At the optB88-vdW//r2SCAN+rVV10 level, methoxo(methyl)bis(methylcyclopentadienyl)hafnium adsorbed on a full inhibitor layer of 3-hexyne (bound by hexyne → C6H9* + ½ H2; 3.4 per nm²), less one molecule per cell, on bare W(110) (1.48 nm² cell) (remark: not checked against measurements) shows a molecular adsorption energy, E(surface + molecule) − E(surface) − E(molecule) of -1.16 eV.

According to r2SCAN+rVV10, RuO4 adsorbed on a full inhibitor layer of 2,2,6,6-tetramethyl-3,5-heptanedione (enol) (bound by Hthd → C11H19O2* + ½ H2; 1.9 per nm²) on clean (0001) facet of Ru (simulation cell cross-section 1.57 nm²) (remark: not checked against measurements; the adsorbed precursor is ionized, so this holds only at about one per cell) has a molecular adsorption energy, E(surface + molecule) − E(surface) − E(molecule) of -1.06 eV.

According to rev-vdW-DF2//r2SCAN+rVV10, methanethiol adsorbed on amorphous Al2O3 with 7.2 OH per nm² (1.11 nm² cell) (remark: not checked against measurements; one patch of a glass that a learned potential made; the slab has a lower form) has a molecular adsorption energy, E(surface + molecule) − E(surface) − E(molecule) of -0.73 eV.

At the rev-vdW-DF2//r2SCAN+rVV10 level, pentakis(dimethylamido)tantalum adsorbed on amorphous Si3N4 with 4.3 NH2 and 4.3 NH per nm² (1.16 nm² cell) (remark: not checked against measurements; one patch of a glass that a learned potential made; the slab has a lower form) shows a molecular adsorption energy, E(surface + molecule) − E(surface) − E(molecule) of -0.88 eV.

At the r2SCAN+rVV10 level, tetrakis(dimethylamido)hafnium adsorbed on a full inhibitor layer of methanesulfonic acid (bound by MeSO3H → CH3SO3* + ½ H2; 5.4 per nm²), less one molecule per cell, on clean (111) facet of Cu (simulation cell cross-section 1.48 nm²) (remark: not checked against measurements; the inhibitors move aside, over an unknown barrier; the reference layer relaxed to a lower form) shows a molecular adsorption energy, E(surface + molecule) − E(surface) − E(molecule) of -1.28 eV.

At the rev-vdW-DF2//r2SCAN+rVV10 level, H2 adsorbed on a full inhibitor layer of acetylacetone (enol) (bound by Hacac → C5H7O2* + ½ H2; 3.4 per nm²) on bare TiN(100) slab (simulation cell cross-section 1.78 nm²) (remark: r2SCAN+rVV10 missed its lab check on layers' densities and losses) shows a molecular adsorption energy, E(surface + molecule) − E(surface) − E(molecule) of -0.17 eV.

At the optB88-vdW//r2SCAN+rVV10 level, tetraisopropoxohafnium adsorbed on a full inhibitor layer of (dimethylamino)trimethylsilane (bound by SiMe3(NMe2) + H* → SiC3H9* + C2H7N; 2.8 per nm²) on a-SiO₂ with a surface OH coverage of 4.1 per nm² (simulation cell cross-section 1.45 nm²) (remark: not checked against measurements; one patch of a glass that a learned potential made; the slab has a lower form) shows a molecular adsorption energy, E(surface + molecule) − E(surface) − E(molecule) of -1.18 eV.

At the ωB97M-V//r2SCAN+rVV10 level, WF6 adsorbed on a-HfO₂ with a surface OH coverage of 6.7 per nm² (simulation cell cross-section 1.19 nm²) (remark: not checked against measurements; includes a rearrangement of the surface; one patch of a glass that a learned potential made) shows a molecular adsorption energy, E(surface + molecule) − E(surface) − E(molecule) of -2.49 eV.